Calculated properties

| crystal | system | method | remark | surface stress f along the 5.43 Å cell axis (f > 0 for tension) [N/m] | surface stress in the in-plane direction orthogonal to the 5.43 Å edge of the surface cell (positive values tensile) [N/m] | shear surface stress along the 5.43 Å cell edge (absolute value) [N/m] |
|---|---|---|---|---|---|---|
| a free-standing (110) film of 8 cation layers cut from cubic (fluorite, Fm-3m) CeO2 | with 1 × (O replaced by 2 Cl) on each face per 42 Å² cell | r2SCAN+rVV10 | not checked against measurements | -1.20 | 0.52 | 0.10 |